When monoclinic sodium yttrium chloride [P2_1/c] is calculated with r2SCAN+rVV10, the rms atomic displacement of sodium per Cartesian direction at 0 K is 0.082 Å, the rms atomic displacement of yttrium per Cartesian direction at 0 K is 0.045 Å and the rms atomic displacement of chlorine per Cartesian direction at 0 K is 0.068 Å.

When ZnCoIrO6 [P-31c] is calculated with r2SCAN+U, the rms atomic displacement of zinc per Cartesian direction at 0 K is 0.044 Å, the rms atomic displacement of cobalt per Cartesian direction at 0 K is 0.035 Å, the rms atomic displacement of iridium per Cartesian direction at 0 K is 0.026 Å and the rms atomic displacement of oxygen per Cartesian direction at 0 K is 0.052 Å.

We ran r2SCAN+U on tetragonal AlGaCoO4 [P4_122] and found that its rms atomic displacement of cobalt per Cartesian direction at 0 K is 0.039 Å, its rms atomic displacement of gallium per Cartesian direction at 0 K is 0.035 Å, its rms atomic displacement of aluminum per Cartesian direction at 0 K is 0.042 Å and its rms atomic displacement of oxygen per Cartesian direction at 0 K is 0.050 Å.

When Sr5N2Se2 [C2/m] is calculated with r2SCAN+rVV10, the rms atomic displacement of strontium per Cartesian direction at 0 K is 0.044 Å, the rms atomic displacement of nitrogen per Cartesian direction at 0 K is 0.066 Å and the rms atomic displacement of selenium per Cartesian direction at 0 K is 0.045 Å.

We ran DFT (r2SCAN) on CaSc2TiO6 [R3] and found that its rms atomic displacement of calcium per Cartesian direction at 0 K is 0.047 Å, its rms atomic displacement of scandium per Cartesian direction at 0 K is 0.041 Å, its rms atomic displacement of titanium per Cartesian direction at 0 K is 0.039 Å and its rms atomic displacement of oxygen per Cartesian direction at 0 K is 0.055 Å.

When Gd3GaO6 [Cmc21] is calculated with DFT (r2SCAN), the rms atomic displacement of gadolinium per Cartesian direction at 0 K is 0.030 Å, the rms atomic displacement of gallium per Cartesian direction at 0 K is 0.037 Å and the rms atomic displacement of oxygen per Cartesian direction at 0 K is 0.055 Å.

We ran r2SCAN+U on rhombohedral Ga2MnMgO6 [R3] and found that its rms atomic displacement of magnesium per Cartesian direction at 0 K is 0.048 Å, its rms atomic displacement of manganese per Cartesian direction at 0 K is 0.033 Å, its rms atomic displacement of gallium per Cartesian direction at 0 K is 0.036 Å and its rms atomic displacement of oxygen per Cartesian direction at 0 K is 0.050 Å.

We ran DFT (r2SCAN) on hexagonal Hg2Ca [P6/mmm] and found that its rms atomic displacement of calcium per Cartesian direction at 0 K is 0.059 Å and its rms atomic displacement of mercury per Cartesian direction at 0 K is 0.042 Å.